## hydroxylated cubic bixbyite In₂O₃(111) (3.4 bridging OH/nm²), surface In atom (bonded to 5 O, and to N of the adsorbate; 1.7 Å below the adsorbate-free surface's top heavy atom; one of 3 alike) beside the adsorbed product of the step OH* + N2H4 → NHNH2* + H2O, areal coverage of 0.56 per square nanometer
r²SCAN ΔSCF on r²SCAN+rVV10 geometries results
remark: its calibration, in a metal, may not carry over; the product may have lower forms
In 3d5/2 BE (vs. E_vac of the adsorbate-free surface, one-point calibration to experiment): 448.56 eV

## Ga vacancy near the interface between Al₂SiO₅ and GaN(0001), 4.1 Å into the GaN from interface 2, the N face, (000-1), of GaN against Al2SiO5, at a site bonded to 4 N, Fermi level at the VBM of GaN, against α-Ga
r2SCAN meta-GGA results
remark: one site in one model; not checked against measurements
formation energy for a defect charge of +1: 6.95 eV
formation energy for a defect charge of 0: 7.44 eV
formation energy for a defect charge of -1: 8.48 eV
formation energy for a defect charge of -2: 9.90 eV

## Si₃N₄/GaN (polar faces), N atom (bonded to 3 Si at 1.70 to 1.78 Å; 1.8 Å from the defect's centre; 3.7 Å into the amorphous Si3N4 from the interface at the N face (000-1) of GaN) at a Si dangling bond (backed by three N) (charge 0; spin moment 1 μB; 5.1 Å into the amorphous Si3N4 from the interface at the N face (000-1) of GaN) in a stack
r²SCAN ΔSCF on HSE06 geometries results
remark: atoms' shifts narrowly missed their lab check; one small model of the interface; the mean of any spin-split line; includes this model's interface dipole
ΔEB(N 1s) with respect to the mean EB inside the GaN without the defect: -0.03 eV

## clean InAs(001) with the β2(2×4) reconstruction, reaction PH2C(CH3)3(g) → PHC(CH3)3* + H* (dissociative adsorption) at the two atoms of one dimer (bare As and bare As), top-layer dimer, 2.96 nm² cell
r²SCAN+rVV10 results
remark: this method missed its lab check on barriers
apparent barrier referenced to separated reactants: 0.62 eV
reverse activation barrier with an intermediate as starting state: 1.32 eV

## ZrHfO₄ [Pc], tungsten–aluminum defect pair (WHf–AlHf), polar orthorhombic phase, Hf and Zr in alternate (001) planes, charge -1, spin 1, about C1 symmetry, nucleus: W with 7 O at 1.98 to 2.31 Å, part of the defect and with the most spin
HSE06 hybrid DFT results
remark: transition-metal guests' couplings missed their lab check; much of the isotropic part may be the PAW potential's error; the PAW potential made test molecules' isotropic parts too large; the orbital term is left out, and may be large; the isotropic part lacks core polarization; in a test radical the isotropic part was over 25% off the all-electron value
principal ¹⁸³W hyperfine coupling constant (smallest in magnitude): -164 MHz
principal ¹⁸³W hyperfine coupling constant (second largest in magnitude): -192 MHz
largest-magnitude principal value of the ¹⁸³W hyperfine tensor: -196 MHz

## ScI₃* → ScI₂* + I* on Al/Sc-terminated Al₃Sc(111) with 3.4 preadsorbed CH₃CH(CH₂)CH₃ per nm², surface cell area 1.16 nm²
RPBE//rev-vdW-DF2 results
remark: the barrier may be too high, as the path starts above the reactants' lowest state; the saddle has no imaginary mode on a rigid slab; the layer rearranges into a higher form than its reference, and a lower one may exist
ETS(covered) − ETS(clean), both relative to the gas phase: 3.42 eV

## gas-phase conversion of TaH₃F₂ to TaH₄F via protonolysis by H₂ with release of HF
collision-limit rate theory on r²SCAN-D4//ωB97X-D3(BJ) results
remark: the same calculation in ωB97M-V missed its lab check on rates; no saddle was found, and the real rate may be far lower
upper bound on log10 k_HPL at 100 °C (k in cm³/molecule/s): -40.4
upper bound on log10 k_HPL at 200 °C (k in cm³/molecule/s): -33.4
upper bound on log10 k_HPL at 300 °C (k in cm³/molecule/s): -28.8
upper bound on log10 k_HPL at 400 °C (k in cm³/molecule/s): -25.6

## amorphous Ta3N5, reaction Ta-N + HCl → Ta-Cl + H-N of one molecule with one Ta-N bond, at one 1.94 Å bond picked for a low product, with the attacked Ta bonded to 5 N, and the leaving N to 3 Ta at angles of 100° and 102° to the bond
r²SCAN on r²SCAN+rVV10 geometries results
remark: the same calculation in r2SCAN+rVV10 missed its lab check on reaction energies; a learned potential made the glass; other bonds change too; the search is unsure in glasses with a metal; the molecule falls apart with no barrier; the attacked bond doesn't fully break
overall reaction energy from the free gas molecule and guest-free glass to the product (negative if downhill): -0.69 eV

## Al₂Pt [Fm3̄m], CaF2-type, under pure shear stress on (001) along [100]
r2SCAN meta-GGA results
remark: past the first instability in r2SCAN
relative change in shear-plane spacing at 8.8% shear strain: -1.1 %

## bare monoclinic-phase HfO₂ (001) substrate, N atom (in C4H13N2Si; bonded to 2 C and Si, and to Hf of the surface) of reacted SiH(NMe2)3 (split into C4H13N2Si (on Hf and O) and C2H6N (on Hf)), areal coverage of 0.95 per square nanometer
HSE06 ΔSCF on r²SCAN+rVV10 geometries results
remark: its lab check passed, but had no case like this; the surface is metastable, as it has a lower form; other products may be lower
N 1s BE (vs. E_vac of the adsorbate-free surface, one-point calibration to experiment): 404.55 eV

## amorphous indium-gallium oxide (2:1 In:Ga), nearest metal to an H on metal at interstitial H (charge -1)
HSE06 ΔSCF on r²SCAN geometries results
remark: not checked against measurements; a learned potential made the glass; without the cell's charged background, about 0.2 eV higher per unit of positive charge; some sites include a lasting rearrangement of the glass; most sites probably have a lower form
mean In 3d core-level binding-energy shift over 21 In sites (relative to the In mean in the defect-free film): -0.17 eV
minimum In 3d core-level shift (CLS) across 21 In sites, referenced to the mean In binding energy in the defect-free film: -0.72 eV
XPS binding-energy shift of In 3d from the indium average in the defect-free film (highest value among 21 sites where the probed atom is In): 0.51 eV
In 3d core-level binding energy shift relative to the In average in the defect-free film, averaged over the 4 sites bonded to 4 O and 1 H: -0.07 eV
In 3d core-level binding energy shift relative to the In average in the defect-free film, averaged over the 14 sites bonded to 5 O and 1 H: -0.23 eV
In 3d core-level binding energy shift relative to the In average in the defect-free film, averaged over the 3 sites bonded to 6 O and 1 H: -0.01 eV

## α-cristobalite SiO2(101) with 4.9 single silanols per nm², C atom (in C2H7O3Si; bonded to 3 H and Si; one of 2 alike) of the adsorbed product of the step O-SiHMe2* + O3 → O-SiMe2(OOOH)* (earlier: SiH2Me2 binds at O-H and loses H as H2), coverage 0.61 per nm²
r²SCAN ΔSCF on r²SCAN+rVV10 geometries results
remark: not checked against measurements; the product may have lower forms
core-level C 1s binding-energy shift (relative to C bonded to 3 H and Si in gaseous SiH2Me2): -0.43 eV
initial-state part of the C 1s shift (relative to C bonded to 3 H and Si in gaseous SiH2Me2): 0.32 eV
final-state (screening) part of the C 1s shift (relative to C bonded to 3 H and Si in gaseous SiH2Me2): -0.75 eV

## initially bare Ge(100), with buckled dimers (p(2×2)), then modified (added HBr: 4.7 per nm²), recoil ejection of Br from the surface, kick along the outward normal to the Br atom, which has 1 Br-Ge bond to the surface and is outermost, 1.28 nm² cell at 0 K, one trajectory after a recoil of 3.991 eV
r²SCAN molecular dynamics results
magnetisation integrated within the Br's atomic spheres at t = 18.39 fs: 0.00 μB
magnetisation integrated within the Br's atomic spheres at t = 38.19 fs: 0.00 μB
magnetisation integrated within the Br's atomic spheres at t = 60.19 fs: 0.00 μB
magnetisation integrated within the Br's atomic spheres at t = 90.99 fs: 0.33 μB
magnetisation integrated within the Br's atomic spheres at t = 132.79 fs: 0.43 μB

## ZnSe, iron atom occupying a zinc lattice site (FeZn), net magnetization 5 μB (q = +1), 4 μB (q = 0)
HISS results
remark: such barriers missed their lab check, and real ones can be far lower
classical hole-capture energy barrier from the crossing of the configuration-coordinate curves, initial charge 0: 0.04 eV
ΔEb for h⁺ capture (Marcus), initial charge state 0: 0.04 eV

## bilayer of SnSSe (S-Sn-Se from the bottom) midway between AbC AbC and AbC BcA stacking, stacking order: bottom → top, anions: uppercase
HSE06-D3(BJ) on r²SCAN+rVV10 geometries results
remark: not checked against measurements; sensitive to the layer spacing, which this method didn't relax
total energy relative to the AbC AbC-stacked bilayer: 35.41 meV per unit cell

## Co on Co(0001) by thermal ALD, Co(Me-amd)2/H₂O₂, doses: 10 Pa for 2 s then 100 Pa for 10 s, with 5 s purges, Me-amd: N,N'-dimethylacetamidinate
a mean-field microkinetic model on RPBE//rev-vdW-DF2 (worse than guessing on published processes) results
remark: this model missed its lab check; the model has no sink for the precursor's carbon, so any that stays limits growth; saturation is unsure, as dense layers rebuild the surface; no growth of Co, with solid Co3O4 favoured; that may be false, as this functional puts deposition too far uphill
net GPC (Co, 300 °C): 0.00 atoms/nm²
net GPC (Co, 400 °C): 0.00 atoms/nm²

## amorphous indium-zinc oxide (1:3 In:Zn), Zn atom (bonded to 4 O; 3.27 Å from the defect) at an O vacancy (charge +2; the missing O was bonded to 4 Zn; nearest metals Zn at 1.8 Å, Zn at 1.9 Å, Zn at 2.0 Å, Zn at 2.1 Å and Zn at 3.0 Å)
r2SCAN meta-GGA results
remark: such values missed their lab check; a learned potential made the glass; the sign means little, as η is near 1
C_Q (e²qQ/h) of ⁶⁷Zn: -8.6 MHz
electric field gradient asymmetry parameter: 0.91

## 4H-SiC [P63mc], O on C's site next to a vacancy of C, on the hexagonal site of C and the quasi-cubic site of C, net spin 1 μB at charge +1 and 0 μB at charge 0
HISS + one-dimensional multiphonon theory with HSE06 coupling results
remark: from an extrapolated curve; other routes probably dominate; such values missed their lab check badly, and real capture can be far faster
hole-capture cross section of the 0 charge state at room temperature, direct multiphonon process: 2.4e-22 cm²

## gas-phase oxidative addition of PH₃ to RhCl(CO) to form RhH(PH₂)Cl(CO)
CCSD(T)//ωB97X-D3(BJ) results
remark: the same calculation in ωB97M-V missed its lab check on activation energies; its basis overbinds saddles with such heavy atoms, so the barrier is probably too low
enthalpy of activation at 298 K (singlet pathway, from separated reactants): -89.0 kJ/mol

## bare iridium (111) substrate, band of the bend of SiH bonded to three Ir (the higher in wavenumber of 2 such; one mode per cell) at the reacting site after the step SiH3* → SiH2* + H* (earlier: SiH4 dissociates at its bond to H), cell area 1.0 nm²
DFT (PBEsol) results
remark: such values missed their lab check in r2SCAN+rVV10; one H had left the Si atom beforehand, which the equation doesn't show; the product may have lower forms
ν̃_harm: 575 1/cm

## AlN, hydrogen–hafnium defect pair (Hᵢ–Hf_Al), charge -1, spin 1/2, about C1 symmetry, nucleus: Al with 4 N at 1.87 to 1.92 Å, 2.97 Å from the atom with the most spin
PBEsol on HSE06 geometries results
²⁷Al CQ: -1.94 MHz
N↑ − N↓ in the atom's Voronoi cell: 0.103 electrons

## the gas-phase abstraction Rh(MeCp)(chd) + F → Rh(cyclo[C(CH2)CHCHCHCH])(chd) + HF, chd: 1,3-cyclohexadiene
ωB97X-D3(BJ) results
partial atomic charge (Hirshfeld) on Rh in product 1: 0.33 e
length of the new fluorine–hydrogen bond in the second reaction product: 0.93 Å
second-product Mayer bond order for the newly created F–H bond: 0.97
Hirshfeld partial charge q(F) in the second product: -0.22 e

## bare molybdenum (110) substrate, band of the rock of CH3 bonded to Si (mixed with the rock of CH3 bonded to Mo and Si; the lower in wavenumber of 2 such; one mode per cell) at the reacting site before the step Cl* + SiMe3* → SiMe3Cl (earlier: SiMe3Cl dissociates at its bond to Cl), cell area 1.1 nm²
rev-vdW-DF2 results
remark: such values missed their lab check in r2SCAN+rVV10
ν̃_harm: 710 1/cm

## amorphous indium-zinc oxide (2:1 In:Zn), O atom (neighbours In at 2.16 Å (which has 3 O), In at 2.20 Å (5 O), In at 2.21 Å (6 O), In at 2.44 Å (5 O); 2.79 Å from the defect) at an O vacancy with one H 3.3 Å away (charge 0; as H on metal; the missing O was bonded to 1 In and 2 Zn; the metals nearest to the vacant site are In at 2.0 Å, In at 2.0 Å, In at 2.6 Å, In at 2.7 Å and In at 3.8 Å)
r2SCAN meta-GGA results
remark: a learned potential made the glass; it may ionize in a larger cell; this form is never the stable one in HSE06
s contribution to the local spin moment in the PAW sphere: 0.005 electrons
p component of the local spin magnetization in the PAW sphere: 0.050 electrons

## tetragonal TiSrO₃, osmium atom occupying a titanium lattice site (OsTi), charge +3, spin 1/2, about C1 symmetry, nucleus: Os with 6 O at 1.82 to 1.89 Å, part of the defect and with the most spin
HSE06 hybrid DFT results
remark: some of the distortion may be the host's own
N↑ − N↓ in the atom's Voronoi cell: 0.595 electrons
atomic s spin population ρs (PAW sphere): 0.031 electrons
integrated p spin density inside the atomic PAW sphere: 0.005 electrons
d-orbital spin population in the atom's PAW sphere: 0.613 electrons
Nf↑ − Nf↓ in the atom's PAW sphere: -0.010 electrons

## F⁻-induced Ti–O bond scission in the TiO₂ model cluster Ti(OH)F₂-OTi(OH)₃ in water, 3 additional explicit water molecules, 1 M etchant, pathway in which the metal first binds the incoming group
LC-ωPBE-D3(BJ)/SMD//B3LYP-D4 results
remark: this method missed its lab check; no saddle was found, so a constrained structure stands in for it; includes the metal's uptake of water; the metal may hold too few waters; forms with a further bridge, which can be much lower, were left out
G_rel of the 3rd TS (Ti-O bond-breaking step, T = 25 °C, zero at isolated reactants): -9.6 kJ/mol

## bixbyite Y₂O₃, germanium atom occupying an yttrium lattice site (GeY), at the Y site with 6 O neighbors (average distance 2.28 Å), spin moment 1 μB in the -2 charge state and 0 μB in the -3 charge state
DD-r²SCAN results
remark: such values missed their lab check
structural relaxation energy of the q = -2 state from the atomic positions of the q = -3 state: 0.96 eV
Huang–Rhys factor in charge state -2, starting from the geometry of charge state -3: 23
effective vibrational energy ħΩ of the charge -2 state along the -2/-3 configuration coordinate: 35 meV
structural relaxation energy of the q = -3 state from the atomic positions of the q = -2 state: 0.93 eV
Huang–Rhys factor in charge state -3, starting from the geometry of charge state -2: 23
effective vibrational energy ħΩ of the charge -3 state along the -2/-3 configuration coordinate: 34 meV

## amorphous indium-zinc oxide (1:5 In:Zn), 12 O atoms (those within 4 Å of the defect) at an O vacancy holding one H (charge +1; as H on metal; the missing O was bonded to 2 In and 2 Zn; nearest metals Zn at 1.9 Å, In at 2.2 Å, In at 2.4 Å, Zn at 2.7 Å and Zn at 3.6 Å)
r2SCAN meta-GGA results
remark: not checked against measurements; a learned potential made the glass; without the cell's charged background, about 0.2 eV higher per unit of positive charge
mean initial-state chemical shift in O 1s binding energy with respect to the same sites in the defect-free host: 0.09 eV

## NbSi2 [P6222], C trapped at a vacancy of Nb, C next to 4 Si
r2SCAN meta-GGA results
ħω_min of the three C normal modes (frozen host): 53 meV
C vibrational energy ħω (middle of three modes, frozen host lattice): 60 meV
highest of the three localised-mode energies of carbon (frozen host): 70 meV

## wurtzite GaN [P63mc], Fe on Ga's site next to O on N's site, charge 0, spin 2, about Cs symmetry, nucleus: Ga with 4 N at 1.91 to 1.96 Å, 3.2 Å from the atom with the most spin, mean of 2 alike
HSE06 hybrid DFT results
remark: the isotropic part lacks core polarization
gallium-69 hyperfine parameter along the principal axis of weakest coupling: 7.21 MHz
intermediate-magnitude principal value of the ⁶⁹Ga hyperfine tensor: 8.00 MHz
principal value of A(⁶⁹Ga) with the greatest magnitude: 9.66 MHz

## the reaction CH* → C* + H* on Si/Ti-terminated Ti5Si3(0001)
optB88-vdW//rev-vdW-DF2 results
remark: the same calculation in rev-vdW-DF2 missed its lab check; the program warned about an electronic state
activation barrier relative to the adsorbed reactant: 0.89 eV

## TaN [P6̄2m], zinc interstitial migration
RPBE on r²SCAN geometries results
remark: not checked against measurements
migration energy along [001]: 2.57 eV
barrier to long-range 3D migration: 2.73 eV
energy of the true interstitial relative to the lowest-energy configuration, in which it occupies a host site: 1.24 eV
direct interstitial hopping barrier (no intermediate substitutional configuration): 1.33 eV